1. Ta2KCsS6 in R3m: r²SCAN magnetic moment 0.0 μB per atom
2. LiMoIr6 in P-6m2: r²SCAN magnetic moment 0.0 μB per atom
3. La3Ge3Br2 in C2/m: r2SCAN+rVV10 magnetic moment 0.0 μB per atom
4. AgIr2S4 in P2/m: r²SCAN magnetic moment 0.0 μB per atom
5. lithium rhodanide in Pnma: r2SCAN+rVV10 magnetic moment 0.0 μB per atom
6. lithium magnesium germanate in Pmn21: r²SCAN magnetic moment 0.0 μB per atom
7. Si6B2As4O21 in P3: r2SCAN+rVV10 magnetic moment 0.0 μB per atom
8. CaIn2As2 in P63/mmc: r2SCAN+rVV10 magnetic moment 0.0 μB per atom
9. Li3ClF6 in Cmmm: HSE06 magnetic moment 0.0 μB per atom
10. strontium thioaluminate in I422: r2SCAN+rVV10 magnetic moment 0.0 μB per atom
11. Sc2B2S in R-3m: r²SCAN magnetic moment 0.0 μB per atom
12. RhNiCa2H5 in P4/mmm: PBEsol magnetic moment 0.0 μB per atom
13. Na4SrSb2 in R-3m: r2SCAN+rVV10 magnetic moment 0.0 μB per atom
14. ZnLuKPo3 in Cmcm: r2SCAN+rVV10 magnetic moment 0.0 μB per atom
15. PbBr2 in C2/m: r2SCAN+rVV10 magnetic moment 0.0 μB per atom
16. SrY3Bi4 in Pm-3m: r²SCAN magnetic moment 0.0 μB per atom
17. SrMgF4 in Cmc21: r²SCAN magnetic moment 0.0 μB per atom
18. BeKBO3 in Cc: r2SCAN+rVV10 magnetic moment 0.0 μB per atom
19. HgPbP2Se6 in P21: r2SCANh magnetic moment 0.0 μB per atom
20. LiAgI2 in P-4m2: r2SCAN+rVV10 magnetic moment 0.0 μB per atom
21. palladium disulfide in Pbca: HSE06 magnetic moment 0.0 μB per atom
22. Li7Si2 in R-3m: PBEsol magnetic moment 0.0 μB per atom
23. mercury(II) oxide in C2/c: rev-vdW-DF2 magnetic moment 0.0 μB per atom
24. Ga2CuSe3I in Cm: r2SCAN+rVV10 magnetic moment 0.0 μB per atom
25. SrSn in Cmcm: r²SCAN magnetic moment 0.0 μB per atom
26. TcThH4 in P-6m2: r²SCAN (remark: the magnetic order is undecided) magnetic moment 0.1 μB per atom
27. pyrite-type PbO2 in Pa-3: r²SCAN magnetic moment 0.0 μB per atom
28. high-temperature monoclinic bismuth(III) phosphate: r2SCAN+rVV10 magnetic moment 0.0 μB per atom
29. BaMg2P2O8 in P21/c: r²SCAN magnetic moment 0.0 μB per atom
30. Sr4I5F3 in P-62m: r²SCAN magnetic moment 0.0 μB per atom
31. RbAsF6 in R-3: r²SCAN magnetic moment 0.0 μB per atom
32. PtBaSb in P-6m2: r²SCAN magnetic moment 0.0 μB per atom